TeAsCl (P3m1, trigonal), atomically thin sheet, 1L by MS0 (remark: doubtful: it includes the strain energy of another functional's geometry) → formation energy -0.30 eV per atom
MnFe3Co2 (Cmmm), (010) surface, 11.9 Å film by DFT-LDA → density of states within about 0.2 eV of the Fermi level 1.185 states/eV per atom, spin polarisation near the Fermi level 17.56 %, largest spin moment on one atom 2.614 μB